First-principles data

At the r2SCAN+rVV10 level, an interstitial H atom close to the interface of amorphous HfO2 with single-layer MoS2 (0.5 Å into the amorphous HfO2 from interface 2, bonded to 1 O at charge +1, bonded to 1 Hf at charge -1) (remark: one site in one model; shallow levels aren't counted) shows a charge state stable throughout the bandgap of single-layer MoS2 of 1 e.